compound	space group	case	method	remark	(4+/2+) defect level above the top of the valence band [eV]	(4+/2+) defect level below the bottom of the conduction band [eV]	(2+/0) defect level above the top of the valence band [eV]	(2+/0) defect level below the bottom of the conduction band [eV]	(0/2-) defect level above the top of the valence band [eV]	(0/2-) defect level below the bottom of the conduction band [eV]
B-Ta2O5	C2/c	La on Ta's site	hybrid DFT (HSE06)	further charges may be stable	0.73	3.98	1.23	3.47	1.68	3.02